First-principles data

| crystal | space group | case | functional | remark | result |
|---|---|---|---|---|---|
| F interstitial in amorphous In-Ga-Zn-O (In:Ga:Zn = 2:1:1) | - | site where it relaxes to a fluoride ion at charge -1, F bonded to In at 2.14 Å, Zn at 2.26 Å, Ga at 2.30 Å, E_F at the conduction band bottom, against ½F2 | HSE06 | a learned potential made the glass; not checked against measurements; one site in one model; includes a lasting rearrangement of the glass | formation energy (charge -1) -3.03 eV |
| 4H-carborundum | P6_3mc, hexagonal | Al_{Si}-H_{i} associate, Si(k) site, total magnetization 1 μ_B (q = -1) and 0 μ_B (q = -2) | HSE06 | one charge is never the lowest (negative U); the pair isn't bound at some charges; such energies were too low in their lab check | vertical emission energy if radiative (electron capture at charge -1) 0.69 eV; vertical photoionization energy (electron release from charge -2) 2.18 eV; vertical emission energy if radiative (hole capture at charge -2) 0.96 eV; vertical photoionization energy (hole release from charge -1) 2.45 eV |